Simulation summary

Pm-3m SrTiO3(100) covered by I4/mmm Cs2HgO2(001) was studied in r²SCAN+rVV10, where its separation work equals 0.318 J/m2, its d_min (film–substrate) equals 3.25 Å and its interface dipole potential equals -1.20 eV.
Cmce P(010) covered by Pnma MoO3(100) was studied in r²SCAN+rVV10, where its separation work equals 0.255 J/m2, its d_min (film–substrate) equals 2.96 Å and its interface dipole potential equals 1.74 eV.
Within r²SCAN+rVV10, I41/a BaWO4(001) covered by Pm-3m LaPb3(100) (remark: this method failed a lab check: work of separation) is found to have a separation work of 0.617 J/m2.
Within r²SCAN+rVV10, P21 Te2O5(001) covered by Fm-3m K2O(111), fit 2 is found to have a separation work of 1.15 J/m2, a d_min (film–substrate) of 1.88 Å and an interface dipole potential of -3.05 eV.
Within r²SCAN+rVV10, P2/c ScTaO4(010) on P42/mnm MnF2(100) is found to have a separation work of 0.894 J/m2, a d_min (film–substrate) of 2.05 Å and an interface dipole potential of -1.01 eV.
Within r²SCAN+rVV10, Im-3m W(100) covered by Pnnm CuSe2(101) is found to have a separation work of 4.51 J/m2, a d_min (film–substrate) of 2.54 Å and a contact potential across the interface of 0.811 eV.
Pna21 ZnSiN2(010) covered by I4/mcm Fe2B(001) was studied in r²SCAN+rVV10 (remark: this method failed a lab check: work of separation), where its separation work equals 3.17 J/m2.
Within r²SCAN+rVV10, Pnnm FeAs2(010) covered by I4/mmm Sr3Ti2O7(001) is found to have a separation work of 0.464 J/m2, a d_min (film–substrate) of 3.32 Å and an interface dipole potential of -1.11 eV.
I4/m Ti4O5(001) on I4/mmm Sr4P2O(001) was studied in r²SCAN+rVV10 (remark: this method failed a lab check: work of separation), where its separation work equals 1.37 J/m2.
Within r²SCAN+rVV10, P-31c Ti6O(0001) covered by Im-3m Na(111) is found to have a separation work of 1.30 J/m2, a d_min (film–substrate) of 3.03 Å and a contact potential across the interface of -2.00 eV.
P2/c GdTaO4(11-1) covered by Im-3m Na(110), fit 4 was studied in r²SCAN+rVV10 (remark: this method failed a lab check: work of separation), where its separation work equals 0.550 J/m2.
Fm-3m Pd(110) covered by Pm-3m AuZn(110) was studied in r²SCAN+rVV10, where its separation work equals 3.76 J/m2, its d_min (film–substrate) equals 2.56 Å and its contact potential across the interface equals 0.00369 eV.